Calculations on the Zn-doped (10-11)[1-210] symmetric tilt GB in hcp Ru (0.66 nm² per solute atom) with PBEsol (remark: the same calculation in r2SCAN missed its lab check) yield a segregation energy from a substitutional site in bulk Ru (negative if bound) (most stable site) of -0.56 eV.